Simulation summary

r2SCAN+rVV10 predicts that MnGa12 in Im-3 has an electronic DOS in a window of about ±0.4 eV centered on the Fermi energy of 0.383 states/eV per atom, a spin polarization near the Fermi level of -16.60 % and a maximum atom-resolved spin moment of 3.491 μ_B.
r2SCAN predicts that a neutral Cu-on-Ti antisite defect in CrTi₃Cu₂S₈ in R-3m (28-atom cell) (remark: not the ground state) has an electronic DOS in a window of about ±0.4 eV centered on the Fermi energy of 0.306 states/eV per atom and a maximum atom-resolved spin moment of 2.782 μ_B.
HSE06 predicts that a substitutional Y impurity in Pt in I4/mmm (1 in 36) has an electronic DOS in a window of about ±0.4 eV centered on the Fermi energy of 1.064 states/eV per atom.
HSE06 gives a neutral Ir vacancy defect (site 1 of 2) in Ir₆TaZr in P4/mmm (32-atom cell) an electronic DOS in a window of about ±0.4 eV centered on the Fermi energy of 0.443 states/eV per atom.
PBEsol predicts that Au12Ag3Zn in P4/mmm has an electronic DOS in a window of about ±0.4 eV centered on the Fermi energy of 0.288 states/eV per atom.
PBEsol predicts that a Zn atom occupying an Al lattice site (site 1 of 3) in Al₅Cu in P4/mmm (1 in 20) has an electronic DOS in a window of about ±0.4 eV centered on the Fermi energy of 0.339 states/eV per atom.
vdW-DF-cx predicts that a Ti atom occupying a Sc lattice site (8-fold site) in Sc₅Si₃ in P6₃/mcm (1 in 30) has an electronic DOS in a window of about ±0.4 eV centered on the Fermi energy of 0.725 states/eV per atom.
vdW-DF2 gives Sc2C in P-3m1 an electronic DOS in a window of about ±0.4 eV centered on the Fermi energy of 0.882 states/eV per atom.
HISS gives a neutral Sr vacancy (16-fold site) in Sr5Al6 in P-6m2 (33-atom cell) an electronic DOS in a window of about ±0.4 eV centered on the Fermi energy of 0.529 states/eV per atom.
r2SCAN+D4 predicts that Be₄B in P4/nmm has an electronic DOS in a window of about ±0.4 eV centered on the Fermi energy of 0.084 states/eV per atom.
rev-vdW-DF2 gives a neutral Te-on-S antisite defect (site 1 of 5) in ordered Hf₀.₇₅Zr₀.₂₅S₁.₂₅Te₀.₇₅ in P3m1 (48-atom cell) an electronic DOS in a window of about ±0.4 eV centered on the Fermi energy of 0.229 states/eV per atom.
HSE06 gives a vanadium atom occupying a Pt lattice site (next to 3 Pt and 3 Te) in mitrofanovite Pt₃Te₄ (1 in 12) an electronic DOS in a window of about ±0.4 eV centered on the Fermi energy of 0.261 states/eV per atom.